Computed values

formula, symmetry, system, functional, remark, highest zone-center phonon frequency [cm-1]
NbIr2, I4/mmm, -, DFT-HSE06, doubtful: it relaxed to a cell whose proportions differ from the given one's by over 8%; without LO-TO splitting, 193
Ge3La2S6, R3m, -, r2SCAN+rVV10, without LO-TO splitting, 290
Au2Ag, Immm, -, DFT-PBEsol, without LO-TO splitting, 144
orthorhombic Al2GaAs3, Pmn2_1, -, DFT-r2SCAN, without LO-TO splitting, 383
rhombohedral Ga4HgP4S, R3m, -, DFT-r2SCAN, without LO-TO splitting, 387
tetragonal ZnAgLi2, P4/mmm, at 6 GPa, DFT-HSE06, without LO-TO splitting, 431
monoclinic ScYSrTe4, P2/m, -, DFT-HSE06, without LO-TO splitting, 231
Ce2PdZnO6, R-3, -, DFT-PBEsol, without LO-TO splitting, 531
tetragonal Hg4MgSe5, I-4m2, -, PET-MAD-S 1.6 (machine-learned potential), without LO-TO splitting, 285
rhombohedral GaMg3La4, R-3m, -, HISS, without LO-TO splitting, 208
Ni2Te, Cmcm, -, rVV10, without LO-TO splitting, 255
rhombohedral AlZnAsSe, R3m, -, PBEsol+D3, without LO-TO splitting, 376